Compound; Space group; Case; Method; Remark; Result
LaPd2Al4Si; P4/nmm; Sn substituting for Si, 1 in 4; DFT-r2SCAN; -; energy of substitution 0.5 eV
AuCu2; P63/mmc; neutral Cu vacancy (6-fold site), 36-atom cell, Cu-rich; PET-MAD-S 1.6 (machine-learned potential); -; defect formation enthalpy ΔHf 0.5 eV
ZnIr₃Y₂; R3̄m; neutral missing yttrium atom (VY), 24-atom cell; DFT-r2SCAN; -; "average outward displacement of the defect's nearest neighbors -0.045 Å; maximum change in position of a host atom 0.589 Å"
MnPt7; I4/mmm; neutral O interstitial, 32-atom cell; DFT-HSE06; doubtful; total spin magnetic moment of the cell 4.966 Bohr magnetons
Ag₅PtNi₃; Imm2; -; DFT-PBEsol; -; calculated electronic band gap 0.0 eV
RbCdInCl6; P312; neutral H interstitial, 27-atom cell; r²SCAN+D4; -; "total spin magnetic moment of the cell 1 Bohr magnetons; largest single-site spin moment (m_max) 0.336 Bohr magnetons"
AlCuRhTi; F4̄3m; -; DFT-r2SCAN; -; unit cell dimension a 6.046 Å
Ti₃NbO₈; C2/m; neutral missing titanium atom (VTi) (site 2 of 2), 36-atom cell, from the pure elements; MACE-MPA-0 (machine-learned potential); -; defect formation enthalpy ΔHf 5.8 eV